compound & space group & case & method & surface energy [J/m²] \\
\hline
Ta2NbIr & Fm-3m & (110) surface & DFT-r2SCAN & 2.74 \\
MgCd$_{3}$S$_{4}$ & Pmn2$_{1}$, No. 31 & (230) facet & r2SCAN+rVV10 & 0.60 \\
CaU$_{2}$O$_{6}$ & P$\bar{3}$m1, No. 164 & (01$\bar{1}$1) facet & DFT-r2SCAN & 0.67 \\
Zr$_{2}$Fe$_{3}$Al & P6$_{3}$/mmc, No. 194 & (0001) facet & DFT-r2SCAN & 2.24 \\
SrPdSi & P2$_{1}$3, No. 198 & (100) facet & DFT-r2SCAN & 1.14 \\
Y$_{2}$Ni$_{12}$Ge$_{7}$ & P$\bar{6}$, No. 174 & (10$\bar{1}$0) facet, no spin & r2SCAN+rVV10 & 1.72 \\
LiRh$_{2}$Bi & Fm$\bar{3}$m, No. 225 & (221) facet & DFT-r2SCAN & 1.09 \\
MgNiIr & Imma & (001) surface & r2SCAN+rVV10 & 2.06 \\
cuprostibite (dicopper antimonide) & - & (001) facet & DFT-PBEsol & 0.58 \\
TiMn2Al5 & I4/mmm & (114) surface & DFT-r2SCAN & 1.55 \\
Sr$_{2}$Ag$_{2}$Al & Fdd2, No. 43 & (311) facet & DFT-r2SCAN & 0.69 \\
Pr2Sn3Bi & Amm2 & (100) surface & DFT-r2SCAN & 0.75 \\
Zr2NiAl3 & R-3m & (10-14) surface & DFT-r2SCAN & 2.04 \\
Zr$_{2}$IrAl$_{3}$ & R$\bar{3}$m, No. 166 & (11$\bar{2}$3) facet & DFT-r2SCAN & 1.96 \\
kingstonite (Rh$_{3}$S$_{4}$) & C2/m, No. 12 & (001) facet & DFT-r2SCAN & 0.98 \\
Na$_{3}$B$_{5}$O$_{8}$S & P2$_{1}$/c, No. 14 & (011) facet & DFT-r2SCAN & 0.61 \\
BiInS$_{2}$ & P2$_{1}$/m, No. 11 & (150) facet & DFT-r2SCAN & 0.16 \\
Zn3Sb2 & P42/nmc & (101) surface & r2SCAN+rVV10 & 0.41 \\
CdAlSbTe & Pmn21 & (010) surface & DFT-r2SCAN & 0.24 \\
Li3PdCu3 & P63/m & (11-20) surface & DFT-r2SCAN & 0.97 \\
Zn$_{3}$Al$_{2}$Te$_{6}$ & P1, No. 1 & (10$\bar{1}$) facet & r2SCAN+rVV10 & 0.47 \\
SrMo$_{3}$Te$_{3}$ & P6$_{3}$/m, No. 176 & (11$\bar{2}$0) facet & r2SCAN+rVV10 & 0.57 \\
TiBe12 & I4/mmm & (110) surface & DFT-r2SCAN & 2.54 \\
Cr3Si-type V$_{3}$Ge & - & (221) facet & DFT-r2SCAN & 2.37 \\
Ag2MgGeTe4 & I-42m & (001) surface & r2SCAN+rVV10 & 0.34 \\
ilmenite CdTiO3 & R-3 & (10-14) surface & r2SCAN+rVV10 & 1.12 \\
Fe$_{4}$Co & I4/mmm, No. 139 & (102) facet & DFT-r2SCAN & 2.74 \\
Zr$_{2}$Cu & C2/m, No. 12 & (001) facet & DFT-r2SCAN & 1.83 \\
LuRh$_{3}$B & Pm$\bar{3}$m, No. 221 & (221) facet & r2SCAN+rVV10 & 2.76 \\
Y$_{3}$Ag$_{3}$Ga$_{8}$ & Immm, No. 71 & (123) facet & DFT-r2SCAN & 1.03 \\
GaSb$_{2}$Te & P4/mmm, No. 123 & (111) facet & r2SCAN+rVV10 & 0.45 \\
AgHgBr$_{3}$ & P2$_{1}$/m, No. 11 & (10$\bar{1}$) facet & r2SCAN+D4 & 0.14 \\